DFT results

When a surface Hf atom (bonded to 4 F and 4 O; 2.2 Å below the adsorbate-free surface's top heavy atom) beside reacted AlMe3 (split into CH3Al (on F) and C2H6 (with no bond to the surface)) on fluorinated monoclinic HfO2(-111), with 18.3 F per nm² (coverage 0.76 per nm²) is calculated with HSE06 ΔSCF on r2SCAN+rVV10 geometries (remark: its lab check passed, but had no case like this; the surface is metastable, as it has a lower form; other products may be lower; less sure, as electrons probably drifted into a level that the hole pulls down; less sure for a transition metal in a compound), the ΔBE(Hf 4f7/2) vs. the substrate peak is 0.96 eV.